MoNbSe$_4$ (space group Amm2) by rev-vdW-DF2 → density of states within about 0.4 eV of the Fermi level 0.416 states/eV per atom
Ni$_6$HfGe$_6$ (space group P6/mmm), (0001)-plane biaxial strain: -1.5% by LDA → density of states within about 0.4 eV of the Fermi level 0.594 states/eV per atom
NbSeS (space group P$\bar{3}$m1), P$\bar{3}$m1-type order, 38% pairs of dissimilar atoms by r²SCAN+D3(BJ) → density of states within about 0.4 eV of the Fermi level 0.532 states/eV per atom, energy relative to the P-3m1 order with 25% unlike pairs -1.278 meV/atom
Pb2P3O10 (space group Cm) by vdW-DF-C09 → density of states within about 0.4 eV of the Fermi level 0.354 states/eV per atom
PtCoIr$_2$ (space group P4mm), parallel spin configuration by PBEsol → density of states within about 0.4 eV of the Fermi level 1.178 states/eV per atom, spin polarisation near the Fermi level -14.61 %, largest spin moment on one atom 1.459 μB
Pd$_2$Co (space group Cmcm), moments aligned ↑↑↓↓ by OFR2 → density of states within about 0.4 eV of the Fermi level 1.117 states/eV per atom, largest spin moment on one atom 2.049 μB, energy relative to the parallel start 128.5 meV per Co atom
CuCoRhIr (space group P3m1), parallel spin configuration by LDA → density of states within about 0.4 eV of the Fermi level 1.086 states/eV per atom, spin polarisation near the Fermi level 4.40 %, largest spin moment on one atom 1.783 μB
CuLaSb$_2$O$_7$Cl (space group P4/mmm) by PBEsol+SOC (remark: doubtful: the average over energy may be far from the value at the Fermi level itself, and can even change the other way) → density of states within about 0.4 eV of the Fermi level 0.477 states/eV per atom
SnGePb$_4$ (space group P$\bar{3}$m1), P = 3 GPa by PBEsol → density of states within about 0.4 eV of the Fermi level 0.270 states/eV per atom
TaSeS (space group R$\bar{3}$m) by rev-vdW-DF2 → density of states within about 0.4 eV of the Fermi level 0.479 states/eV per atom
GaAlZr$_{12}$O$_2$ (space group R$\bar{3}$), (0001) plane strained biaxially by +1.5%, remaining dimensions unchanged by PBEsol → density of states within about 0.4 eV of the Fermi level 0.922 states/eV per atom, energy relative to the unstrained cell 6.331 meV/atom, mean in-plane stress, positive in tension 3.625 GPa
Ge$_3$Si$_5$C$_8$ (space group P3m1) by OFR2 → density of states within about 0.4 eV of the Fermi level 0.209 states/eV per atom
MnIr (space group P4/mmm) by r²SCAN+SOC → density of states within about 0.4 eV of the Fermi level 0.962 states/eV per atom, largest spin moment on one atom 3.017 μB, largest orbital moment on one atom, in size 0.077 μB
RhCrV$_2$Ta$_2$ (space group P2/m) by r²SCAN → density of states within about 0.4 eV of the Fermi level 0.718 states/eV per atom, energy relative to the Amm2 order 45.50 meV/atom
Co$_2$SnSeS$_2$ (space group C2/m) by AM05 → density of states within about 0.4 eV of the Fermi level 0.656 states/eV per atom
spinel Ni$_3$Se$_4$ by r²SCAN → density of states within about 0.4 eV of the Fermi level 0.604 states/eV per atom, shear modulus (Hill average) 38.05 GPa, Young's modulus (Hill average) 101.8 GPa, elastic constant C11 154.7 GPa, elastic constant C12 80.09 GPa, elastic constant C44 38.54 GPa
InCu$_3$AuAg (space group P3m1) by HSE06 → density of states within about 0.4 eV of the Fermi level 0.242 states/eV per atom
Mo$_3$ZrS$_7$Te (space group P3m1) by r²SCAN+D3(BJ) → density of states within about 0.4 eV of the Fermi level 0.171 states/eV per atom
Ge$_8$SiC$_7$ (space group P3m1), P = 1.5 GPa by LAK → density of states within about 0.4 eV of the Fermi level 0.221 states/eV per atom
AuCeBaTe$_3$ (space group Cmcm) by TASK → density of states within about 0.4 eV of the Fermi level 0.523 states/eV per atom, spin polarisation near the Fermi level 99.85 %, largest spin moment on one atom 1.033 μB
Cu$_6$TiZr$_2$Hf$_3$ (space group Cmm2) by r²SCAN+D3(BJ) → density of states within about 0.4 eV of the Fermi level 0.537 states/eV per atom
Au$_5$Mn$_2$ (space group C2/m), nonmagnetic calculation by LDA → density of states within about 0.4 eV of the Fermi level 0.934 states/eV per atom, energy relative to the ferromagnetic start 641.0 meV per Mn atom
thiospinel Rh$_2$CuS$_4$ by SCAN → density of states within about 0.4 eV of the Fermi level 0.497 states/eV per atom
Pt$_4$TaS$_7$Se$_3$ (space group P3m1), strained +4.5% in shear between [1$\bar{1}$00] and [0001] by rev-vdW-DF2 → density of states within about 0.4 eV of the Fermi level 0.254 states/eV per atom, energy relative to the unstrained cell 2.682 meV/atom, shear stress 0.841 GPa
Au8Ag3 (space group C2/m), +3% biaxial strain in the (001) plane, other dimensions held by OFR2 → density of states within about 0.4 eV of the Fermi level 0.274 states/eV per atom
Mo$_2$TiWTe$_8$ (space group Imm2), uniaxial strain ∥ [010]: +2.4%, transverse dimensions constant by rev-vdW-DF2 → density of states within about 0.4 eV of the Fermi level 0.500 states/eV per atom, energy relative to the unstrained cell 1.470 meV/atom, uniaxial stress, positive in tension 0.819 GPa
PtNiFe$_6$N$_2$ (space group P4/mmm), P4/mmm-type order, 33% pairs of dissimilar atoms by r²SCAN → density of states within about 0.4 eV of the Fermi level 0.723 states/eV per atom, spin polarisation near the Fermi level -76.49 %, largest spin moment on one atom 2.862 μB, energy relative to the Fm-3m order -3.937 meV/atom
MnRu4Pb3 (space group I4/mmm), -0.8% biaxial strain in the (001) plane by r²SCAN → density of states within about 0.4 eV of the Fermi level 0.607 states/eV per atom, largest spin moment on one atom 4.051 μB, energy relative to the unstrained cell 1.962 meV/atom, mean in-plane stress, positive in tension -2.237 GPa
Ca2Hf2Ni11Pd (space group I4/mmm) by PBEsol → density of states within about 0.4 eV of the Fermi level 1.031 states/eV per atom, spin polarisation near the Fermi level -20.28 %, largest spin moment on one atom 0.245 μB
Cr3NiP4 (space group Cm) by PBEsol → density of states within about 0.4 eV of the Fermi level 0.799 states/eV per atom, spin polarisation near the Fermi level 4.35 %, largest spin moment on one atom 0.854 μB, energy relative to the Pm order 37.00 meV/atom
Al$_6$Ir$_5$ (space group Immm) by LDA → density of states within about 0.4 eV of the Fermi level 0.260 states/eV per atom
Li$_2$Ca$_5$ (space group C2/c), constrained to the Ca$_5$Au$_2$ lattice by PBEsol → density of states within about 0.4 eV of the Fermi level 1.088 states/eV per atom